rev-vdW-DF2 predicts that Nb3Se2S4 (P1, #1) has a ΔH_mix relative to NbSe2 (R3m) and NbS2 (R3m) of -1.772 meV/atom.